Computed values

DD-PBE0 on HSE06 geometries run on A-lanthanum sesquioxide, substitutional Y on the La site adjacent to substitutional Zr on the La site, charge 0, spin 1/2, about Cs symmetry, nucleus: La with 7 O at 2.39 to 2.79 Å, 3.5 Å from the atom with the most spin, mean of 2 alike (remark: this charge is never the stable one; the isotropic part lacks core polarization) finished: ¹³⁹La Fermi contact hyperfine coupling = -3.75 MHz, anisotropic ¹³⁹La hyperfine coupling constant b (A∥ = a + 2b) = 3.91 MHz
transition-state theory on rev-vdW-DF2//r²SCAN+rVV10 run on otherwise H-covered GaN(0001), strained by −1.5% in its plane, reaction NH3(g) + CH3* → NH2* + CH4(g) (exchange with a surface group; the molecule's H atom bonds to the surface group's C atom, and the rest of the molecule stays on the surface) at a surface Ga atom, H on three top atoms in four, a neighbouring Ga bears H, 1.02 nm² cell (remark: not checked against measurements) finished: log₁₀ of the rate of crossing the barrier from the gas, per free site, in s⁻¹, at p = 1 Torr and T = 700 °C = 3.3, log₁₀ of the rate of crossing the barrier from the gas, per free site, in s⁻¹, at p = 1 Torr and T = 900 °C = 3.1, log₁₀ of the rate of crossing the barrier from the gas, per free site, in s⁻¹, at p = 1 Torr and T = 1100 °C = 3.0, log10 k_ads→TS (k in s⁻¹) at 700 °C = 6.2, log10 k_ads→TS (k in s⁻¹) at 900 °C = 7.4, log10 k_ads→TS (k in s⁻¹) at 1100 °C = 8.2
r²SCAN+rVV10 run on wurtzite-type AlN with strontium substituted on 12.5% and zirconium on 12.5% of the cation sites, stress-free, one quasi-random Al36Sr6Zr6N48 cell, lowest unconstrained path found for polarization reversal in 48 formula units finished: V‡ per cation site = 24.51 Å^3, lattice parameter ratio c/a of the transition-state structure = 1.629, calculated band gap (at the transition state) = 1.80 eV
r2SCAN run on Ca-substituted Pbca ZrO2 (antipolar orthorhombic), Ca/(all cations) = 6.25%, compensating O vacancy site fraction = 3.12%, clamped to the polar phase's (001) plane at -2% biaxial strain, in its own lowest orientation, one quasi-random Zr30Ca2O62 cell (remark: not checked against measurements; the monoclinic phase is strongly distorted) finished: ΔE relative to the m-phase film = -27.7 meV per formula unit
RPBE run on Co solute at the fcc Cu Σ3 (112)[1-10] STGB, 1.6 solute atoms per nm² (remark: the same calculation in r2SCAN missed its lab check; the solute's site lies off the boundary plane) finished: min. E_seg, E(most stable segregation site) − E(most stable site in bulk Cu) = 0.04 eV
r2SCAN run on Cu-doped ZnSe (F-43m, 6.25% of Zn sites substituted, 1.4×10²¹ cm⁻³), periodic array of neutral dopants, at the undoped r2SCAN lattice, no spin-orbit coupling (remark: the same calculation in HSE06 missed its lab check) finished: calculated ΔE_g on doping (host-like band edges) = -0.211 eV
HISS run on O vacancy near the interface of a-SiO2 on ML MoS2, 4.1 Å into the amorphous SiO2 from interface 1, at a site bonded to 2 Si, Fermi level at the VBM of monolayer MoS2, against O2 molecules (remark: one site in one model; includes a wider rearrangement of the stack; not checked against measurements) finished: formation energy, charge state +2 = 6.25 eV
RPBE at r²SCAN's lattice run on o-hafnium(IV) oxide [Pca2_1, no. 29], substitutional La on the Hf site adjacent to substitutional N on the O site, charge 0, at a 4-fold site of O, C1 symmetry (remark: the structure may be metastable in r2SCAN) finished: N–O bond length at the defect = 1.540 Å
ωB97X-D3(BJ) run on transition state for the gas-phase ligand-exchange reaction GeH2(CH2CH3)2 + Zn(C2H5)2 → GeH(CH2CH3)3 + ZnH(C2H5), singlet path finished: incipient Zn–H bond distance = 1.63 Å, Zn–H Mayer bond order (forming bond) = 0.64
r²SCAN on HSE06 geometries run on w-aluminium nitride, substitutional Zr on the Al site adjacent to a N self-interstitial, charge +1, spin 1/2, about C1 symmetry, nucleus: N with 4 Al at 1.86 to 1.90 Å, 3.73 Å from the atom with the most spin (remark: in a test radical the isotropic part was over 25% off the all-electron value) finished: ¹⁴N Fermi contact hyperfine constant = 6.17 MHz, nitrogen-14 anisotropic hyperfine parameter (A∥ − a)/2 = 1.61 MHz
RPBE//rev-vdW-DF2 run on reaction AlH(Me-amd)* → AlH* + Me-amd* on Al/Cu-terminated θ-CuAl2(101), Me-amd: N,N'-dimethylacetamidinate finished: transition-state energy relative to the adsorbed reactant = 0.93 eV
G0W0@ωB97X-D3(BJ)//ωB97X-D3(BJ) run on gaseous SiCl2(NH3), name: amminedichlorosilicon (remark: not checked against measurements) finished: ionization energy of occupied level 10, counted from the highest, degenerate levels grouped = 24.1 eV, ionization energy of occupied level 11, counted from the highest, degenerate levels grouped = 24.8 eV, ionization energy of occupied level 12, counted from the highest, degenerate levels grouped = 30.3 eV
HSE06 on r²SCAN geometries run on amorphous form of Ga2O3, O atom (bonded to 3 Ga; 2.88 Å from the defect) at interstitial H (charge +1; as a hydroxyl; nearest metals Ga at 2.3 Å, Ga at 2.6 Å, Ga at 2.7 Å, Ga at 2.7 Å and Ga at 2.9 Å) (remark: such values missed their lab check; a learned potential made the glass) finished: ¹⁷O NMR quadrupolar coupling parameter C_Q = 6.18 MHz
HISS run on O interstitial in amorphous In-Zn-O (In:Zn = 1:3), at a site where it rests at charge 0 as a peroxide ion, with O bonded to Zn at 1.98 Å, Zn at 2.00 Å, and O bonded to Zn at 1.99 Å, In at 2.14 Å, Fermi level at the conduction band minimum, against ½O2 (remark: a learned potential made the glass; not checked against measurements, and a related check on crystals missed; one site in one model) finished: formation energy of the defect in the 0 charge state = 0.64 eV
ωB97M-V/SMD//B3LYP-D4 run on scission of the Si-N bond of Si(NH2)2(OH)-NHSiH3 (a Si3N4 model cluster) by OH⁻ in aqueous solution, 6 further explicit waters, etchant at 1 mol/L, associative path (remark: this method missed its lab check; ωB97M-V's Si-N barriers are far below those from measured etch rates) finished: Gibbs free energy barrier at 25 °C (largest rise from the reactants or any preceding minimum) = 53.4 kJ/mol, log10 k (Eyring, per bond, k in s⁻¹, 25 °C, 1 M etchant) = 3.4, dilute-limit log k at 25 °C (k = second-order Eyring rate constant per bond in M⁻¹ s⁻¹) = 4.2
r2SCAN run on amorphous form of InGaZnO4, O atom (bonded to 1 In, 1 Ga and 1 Zn; 3.33 Å from the defect) at an O vacancy with one H 2.7 Å away (charge -1; as H on metal; the missing O was bonded to 1 In and 2 Zn; the metals nearest to the vacant site are Zn at 1.2 Å, Zn at 1.8 Å, In at 2.3 Å, Ga at 2.9 Å and Ga at 2.9 Å) (remark: such values missed their lab check; a learned potential made the glass; metals trap two of the electrons, and in HSE06 such forms are almost never as stable as charge +1) finished: ¹⁷O NMR quadrupolar coupling parameter C_Q = 4.73 MHz, quadrupolar asymmetry parameter η_Q = 0.57